Calculated properties

[r2SCAN] amorphous phase of In-Ga-Zn-O with 1:1:2 cation stoichiometry, Ga atom (with a share of the trapped electrons; neighbours O at 1.82, 1.87 and 1.91 Å; nearest metal Ga at 2.54 Å; 1.75 Å from the defect) at an O vacancy (charge 0; the missing O was bonded to 2 Ga and 1 Zn; nearest metals Ga at 1.5 Å, Ga at 1.7 Å, Zn at 2.0 Å, Zn at 3.5 Å and Ga at 3.6 Å) (remark: not checked against measurements; a learned potential made the glass; with the core hole its sign may differ): initial-state Ga 1s binding-energy shift (relative to its element's mean in the defect-free film) = 0.09 eV, initial-state Ga 1s binding-energy shift (relative to the same atom without the defect) = 0.35 eV
[r2SCAN] amorphous phase of In-Ga-Zn-O with 1:2:1 cation stoichiometry, Ga atom (bonded to 4 O; 3.81 Å from the defect) at an O vacancy with two H 2.2 and 4.7 Å away (charge +2; as one H on metal and a hydroxyl; the missing O was bonded to 2 In, 1 Ga and 1 Zn; the metals nearest to the vacant site are Zn at 2.0 Å, Ga at 2.1 Å, In at 2.5 Å, In at 2.9 Å and Ga at 3.2 Å) (remark: not checked against measurements; a learned potential made the glass; without the cell's charged background, about 0.2 eV higher per unit of positive charge; with the core hole its sign may differ): initial-state Ga 1s binding-energy shift (relative to its element's mean in the defect-free film) = -0.08 eV, initial-state Ga 1s binding-energy shift (relative to the same atom without the defect) = -0.06 eV
[r2SCAN] amorphous Ga2O3, Ga atom (neighbours O at 1.85, 1.85 and 1.95 Å; H at 1.59 Å; nearest metal Ga at 3.09 Å; 1.59 Å from the defect) at an O vacancy holding two H (charge 0; as two H on metals; the missing O was bonded to 3 Ga; nearest metals Ga at 1.9 Å, Ga at 2.2 Å, Ga at 2.6 Å, Ga at 2.7 Å and Ga at 2.9 Å) (remark: not checked against measurements; a learned potential made the glass; with the core hole its sign may differ): initial-state Ga 1s binding-energy shift (relative to its element's mean in the defect-free film) = -0.03 eV, initial-state Ga 1s binding-energy shift (relative to the same atom without the defect) = -0.09 eV
[r2SCAN] amorphous GaZnO_x (Ga/Zn = 5/1), Ga atom (bonded to 4 O; to 5 O without the defect; 3.89 Å from the defect) at an O vacancy (charge +2; the missing O was bonded to 2 Ga and 1 Zn; nearest metals Ga at 2.1 Å, Ga at 2.5 Å, Zn at 2.6 Å, Ga at 2.9 Å and Ga at 3.3 Å) (remark: not checked against measurements; a learned potential made the glass; includes a lasting rearrangement of the glass; without the cell's charged background, about 0.2 eV higher per unit of positive charge; with the core hole its sign may differ): initial-state Ga 1s binding-energy shift (relative to its element's mean in the defect-free film) = 0.68 eV, initial-state Ga 1s binding-energy shift (relative to the same atom without the defect) = 0.51 eV
[r2SCAN] amorphous phase of In-Ga-Zn-O with 2:3:1 cation stoichiometry, Ga atom (bonded to 4 O; 3.54 Å from the defect) at an O vacancy holding one H (charge -1; as H on metal; the missing O was bonded to 1 In and 2 Ga; nearest metals Ga at 1.7 Å, In at 1.8 Å, Ga at 2.1 Å, Ga at 3.0 Å and Ga at 3.5 Å) (remark: not checked against measurements; a learned potential made the glass; the structure isn't a minimum in HSE06; metals trap two of the electrons, and in HSE06 such forms are almost never as stable as charge +1; includes a lasting rearrangement of the glass; without the cell's charged background, about 0.2 eV higher per unit of positive charge; with the core hole its sign may differ): initial-state Ga 1s binding-energy shift (relative to its element's mean in the defect-free film) = 0.15 eV, initial-state Ga 1s binding-energy shift (relative to the same atom without the defect) = -0.18 eV
[r2SCAN] amorphous GaZnO_x (Ga/Zn = 1/1), Ga atom (bonded to 4 O; 2.99 Å from the defect) at interstitial H (charge -1; as H on metal; nearest metals Zn at 1.6 Å, Zn at 1.6 Å, Ga at 2.7 Å, Ga at 3.0 Å and Ga at 3.4 Å) (remark: not checked against measurements; a learned potential made the glass; usually not the lowest form at this charge; includes a lasting rearrangement of the glass; without the cell's charged background, about 0.2 eV higher per unit of positive charge; with the core hole its sign may differ): initial-state Ga 1s binding-energy shift (relative to its element's mean in the defect-free film) = 0.10 eV, initial-state Ga 1s binding-energy shift (relative to the same atom without the defect) = 0.11 eV
[r2SCAN] amorphous InGaO_x (In/Ga = 1/5), Ga atom (neighbours O at 1.80, 1.84, 1.90 and 2.11 Å; nearest metal Ga at 2.96 Å; 1.79 Å from the defect) at an O vacancy (charge +2; the missing O was bonded to 3 Ga; nearest metals Ga at 1.8 Å, Ga at 1.9 Å, Ga at 3.3 Å, Ga at 3.5 Å and Ga at 3.6 Å) (remark: not checked against measurements; a learned potential made the glass; includes a lasting rearrangement of the glass; without the cell's charged background, about 0.2 eV higher per unit of positive charge; with the core hole its sign may differ): initial-state Ga 1s binding-energy shift (relative to its element's mean in the defect-free film) = 0.88 eV, initial-state Ga 1s binding-energy shift (relative to the same atom without the defect) = 0.85 eV
[r2SCAN] amorphous phase of In-Ga-Zn-O with 3:1:1 cation stoichiometry, Ga atom (bonded to 4 O; 3.98 Å from the defect) at interstitial H (charge -1; as H on metal; nearest metals Zn at 1.6 Å, In at 1.9 Å, In at 3.0 Å, In at 3.4 Å and In at 3.5 Å) (remark: not checked against measurements; a learned potential made the glass; usually not the lowest form at this charge; without the cell's charged background, about 0.2 eV higher per unit of positive charge; with the core hole its sign may differ): initial-state Ga 1s binding-energy shift (relative to its element's mean in the defect-free film) = -0.40 eV, initial-state Ga 1s binding-energy shift (relative to the same atom without the defect) = -0.35 eV
[r2SCAN] amorphous GaZnO_x (Ga/Zn = 1/2), Ga atom (bonded to 4 O; 1.92 Å from the defect) at an O vacancy (charge +2; the missing O was bonded to 1 Ga and 2 Zn; nearest metals Ga at 1.9 Å, Zn at 2.6 Å, Zn at 3.0 Å, Ga at 3.0 Å and Zn at 3.6 Å) (remark: not checked against measurements; a learned potential made the glass; without the cell's charged background, about 0.2 eV higher per unit of positive charge; with the core hole its sign may differ): initial-state Ga 1s binding-energy shift (relative to its element's mean in the defect-free film) = -0.35 eV, initial-state Ga 1s binding-energy shift (relative to the same atom without the defect) = -0.28 eV
[r2SCAN] amorphous InGaO_x (In/Ga = 1/1), Ga atom (bonded to 5 O; 3.64 Å from the defect) at interstitial H (charge -1; as H on metal; nearest metals Ga at 1.5 Å, Ga at 2.6 Å, Ga at 2.9 Å, In at 2.9 Å and Ga at 3.0 Å) (remark: not checked against measurements; a learned potential made the glass; usually not the lowest form at this charge; includes a lasting rearrangement of the glass; without the cell's charged background, about 0.2 eV higher per unit of positive charge; with the core hole its sign may differ): initial-state Ga 1s binding-energy shift (relative to its element's mean in the defect-free film) = -0.19 eV, initial-state Ga 1s binding-energy shift (relative to the same atom without the defect) = -0.08 eV
[r2SCAN] amorphous InGaZnO4, Ga atom (bonded to 4 O; 3.51 Å from the defect) at an O vacancy with one H 4.2 Å away (charge -1; as H on metal; the missing O was bonded to 2 In, 1 Ga and 1 Zn; the metals nearest to the vacant site are In at 1.6 Å, In at 2.0 Å, Zn at 2.2 Å, Ga at 3.3 Å and Ga at 3.4 Å) (remark: not checked against measurements; a learned potential made the glass; metals trap two of the electrons, and in HSE06 such forms are almost never as stable as charge +1; without the cell's charged background, about 0.2 eV higher per unit of positive charge; with the core hole its sign may differ): initial-state Ga 1s binding-energy shift (relative to its element's mean in the defect-free film) = -0.26 eV, initial-state Ga 1s binding-energy shift (relative to the same atom without the defect) = 0.03 eV
[r2SCAN] amorphous phase of In-Ga-Zn-O with 1:3:6 cation stoichiometry, Ga atom (bonded to 4 O; 3.88 Å from the defect) at interstitial H (charge -1; as a hydroxyl; nearest metals Zn at 2.4 Å, Zn at 2.4 Å, Ga at 2.6 Å, In at 2.7 Å and Ga at 3.0 Å) (remark: not checked against measurements; a learned potential made the glass; metals trap two of the electrons, and in HSE06 such forms are almost never as stable as charge +1; includes a lasting rearrangement of the glass; without the cell's charged background, about 0.2 eV higher per unit of positive charge; with the core hole its sign may differ): initial-state Ga 1s binding-energy shift (relative to its element's mean in the defect-free film) = -0.02 eV, initial-state Ga 1s binding-energy shift (relative to the same atom without the defect) = -0.10 eV
[r2SCAN] amorphous In-Ga-Zn oxide (In:Ga:Zn = 5:1:3), Ga atom (bonded to 4 O; to 5 O without the defect; 3.56 Å from the defect) at an O vacancy holding one H (charge -1; as H on metal; the missing O was bonded to 2 In and 2 Zn; nearest metals In at 1.7 Å, In at 2.0 Å, Zn at 2.3 Å, Zn at 2.9 Å and Ga at 3.6 Å) (remark: not checked against measurements; a learned potential made the glass; it may ionize in a larger cell; metals trap two of the electrons, and in HSE06 such forms are almost never as stable as charge +1; without the cell's charged background, about 0.2 eV higher per unit of positive charge; with the core hole its sign may differ): initial-state Ga 1s binding-energy shift (relative to its element's mean in the defect-free film) = -0.18 eV, initial-state Ga 1s binding-energy shift (relative to the same atom without the defect) = 0.09 eV
[r2SCAN] amorphous phase of In-Ga-Zn-O with 1:4:1 cation stoichiometry, Ga atom (with a share of the trapped electrons; neighbours O at 1.95, 2.01, 2.03 and 2.07 Å; nearest metal Ga at 2.54 Å; 1.68 Å from the defect) at an O vacancy (charge 0; the missing O was bonded to 2 Ga; nearest metals Ga at 1.7 Å, Ga at 1.7 Å, Zn at 2.7 Å, Ga at 2.9 Å and Zn at 3.1 Å) (remark: not checked against measurements; a learned potential made the glass; with the core hole its sign may differ): initial-state Ga 1s binding-energy shift (relative to its element's mean in the defect-free film) = 0.24 eV, initial-state Ga 1s binding-energy shift (relative to the same atom without the defect) = 0.28 eV
[r2SCAN] amorphous InGaO_x (In/Ga = 2/1), Ga atom (neighbours O at 1.84, 1.88, 1.88 and 1.91 Å; nearest metal In at 3.17 Å), melt-quench model no. 6, without defects (remark: not checked against measurements; a learned potential made the glass): initial-state Ga 1s binding-energy shift (relative to its element's mean in the defect-free film) = 0.03 eV
[r2SCAN] amorphous phase of In-Ga-Zn-O with 3:2:1 cation stoichiometry, Ga atom (bonded to 4 O; to 5 O without the defect; 3.50 Å from the defect) at an O vacancy holding two H (charge 0; as two H on metals; the missing O was bonded to 2 In and 2 Ga; nearest metals Ga at 1.6 Å, Ga at 1.9 Å, In at 2.9 Å, In at 3.4 Å and In at 3.5 Å) (remark: not checked against measurements; a learned potential made the glass; includes a lasting rearrangement of the glass; with the core hole its sign may differ): initial-state Ga 1s binding-energy shift (relative to its element's mean in the defect-free film) = 0.29 eV, initial-state Ga 1s binding-energy shift (relative to the same atom without the defect) = 0.39 eV
[r2SCAN] amorphous InGaO_x (In/Ga = 3/1), Ga atom (bonded to 5 O; 2.69 Å from the defect) at an O vacancy with one H 3.6 Å away (charge -1; as H on metal; the missing O was bonded to 3 In and 1 Ga; the metals nearest to the vacant site are Ga at 1.3 Å, In at 1.7 Å, In at 2.6 Å, In at 2.6 Å and In at 3.7 Å) (remark: not checked against measurements; a learned potential made the glass; metals trap two of the electrons, and in HSE06 such forms are almost never as stable as charge +1; without the cell's charged background, about 0.2 eV higher per unit of positive charge; with the core hole its sign may differ): initial-state Ga 1s binding-energy shift (relative to its element's mean in the defect-free film) = 0.23 eV, initial-state Ga 1s binding-energy shift (relative to the same atom without the defect) = 0.03 eV
[r2SCAN] amorphous phase of In-Ga-Zn-O with 2:1:3 cation stoichiometry, Ga atom (bonded to 4 O; 3.98 Å from the defect) at interstitial H (charge -1; as H on metal; nearest metals In at 1.9 Å, In at 2.0 Å, In at 3.0 Å, Zn at 3.5 Å and Zn at 3.6 Å) (remark: not checked against measurements; a learned potential made the glass; usually not the lowest form at this charge; includes a lasting rearrangement of the glass; without the cell's charged background, about 0.2 eV higher per unit of positive charge; with the core hole its sign may differ): initial-state Ga 1s binding-energy shift (relative to its element's mean in the defect-free film) = 0.04 eV, initial-state Ga 1s binding-energy shift (relative to the same atom without the defect) = 0.03 eV
[r2SCAN] amorphous GaZnO_x (Ga/Zn = 2/1), Ga atom (bonded to 4 O; 3.89 Å from the defect) at interstitial H (charge -1; as H on metal; nearest metals Ga at 1.6 Å, Zn at 2.1 Å, Ga at 2.3 Å, Ga at 2.9 Å and Ga at 3.1 Å) (remark: not checked against measurements; a learned potential made the glass; usually not the lowest form at this charge; includes a lasting rearrangement of the glass; without the cell's charged background, about 0.2 eV higher per unit of positive charge; with the core hole its sign may differ): initial-state Ga 1s binding-energy shift (relative to its element's mean in the defect-free film) = -0.12 eV, initial-state Ga 1s binding-energy shift (relative to the same atom without the defect) = 0.04 eV
[r2SCAN] amorphous InGaO_x (In/Ga = 1/2), Ga atom (bonded to 4 O; to 5 O without the defect; 2.44 Å from the defect) at an O vacancy holding one H (charge -1; as H on metal; the missing O was bonded to 1 In and 2 Ga; nearest metals Ga at 1.8 Å, In at 2.1 Å, Ga at 2.4 Å, In at 3.0 Å and Ga at 3.6 Å) (remark: not checked against measurements; a learned potential made the glass; it may ionize in a larger cell; metals trap two of the electrons, and in HSE06 such forms are almost never as stable as charge +1; without the cell's charged background, about 0.2 eV higher per unit of positive charge; with the core hole its sign may differ): initial-state Ga 1s binding-energy shift (relative to its element's mean in the defect-free film) = -0.03 eV, initial-state Ga 1s binding-energy shift (relative to the same atom without the defect) = 0.03 eV
[r2SCAN] amorphous phase of In-Ga-Zn-O with 5:1:6 cation stoichiometry, Ga atom (bonded to 5 O; to 4 O without the defect; 3.31 Å from the defect) at an O vacancy (charge +2; the missing O was bonded to 2 In and 2 Zn; nearest metals Zn at 2.2 Å, In at 2.2 Å, Zn at 2.6 Å, In at 2.6 Å and Ga at 3.3 Å) (remark: not checked against measurements; a learned potential made the glass; without the cell's charged background, about 0.2 eV higher per unit of positive charge; with the core hole its sign may differ): initial-state Ga 1s binding-energy shift (relative to its element's mean in the defect-free film) = 0.19 eV, initial-state Ga 1s binding-energy shift (relative to the same atom without the defect) = -0.20 eV
[r2SCAN] amorphous phase of In-Ga-Zn-O with 2:1:2 cation stoichiometry, Ga atom (bonded to 4 O; 3.75 Å from the defect) at an O vacancy holding one H (charge -1; as H on metal; the missing O was bonded to 1 In, 1 Ga and 1 Zn; nearest metals Ga at 1.5 Å, Zn at 1.9 Å, In at 2.0 Å, Zn at 3.4 Å and Zn at 3.7 Å) (remark: not checked against measurements; a learned potential made the glass; it may ionize in a larger cell; metals trap two of the electrons, and in HSE06 such forms are almost never as stable as charge +1; without the cell's charged background, about 0.2 eV higher per unit of positive charge; with the core hole its sign may differ): initial-state Ga 1s binding-energy shift (relative to its element's mean in the defect-free film) = -0.06 eV, initial-state Ga 1s binding-energy shift (relative to the same atom without the defect) = 0.17 eV